First-principles data

pristine Ru(0001), (cyclopentadienyl)tris(dimethylamido)hafnium adsorbed on a full inhibitor layer of hexanethiol (bound by HexSH → C6H13S* + ½ H2; 5.7 per nm²), 1.57 nm² cell
functional: transition-state theory on optB88-vdW//r2SCAN+rVV10
remark: not checked against measurements; with estimated vibrations
150 °C rate constant for desorption as the intact molecule, as log10(k/s⁻¹): 12.7

TiSi [Pnma], Al on Ti's site
functional: RPBE + defect scattering theory
remark: not checked against measurements; only the initial slope, as a whole at.% may add far less
orientationally averaged specific residual resistivity (dilute limit): 48.9 μΩ cm per at.%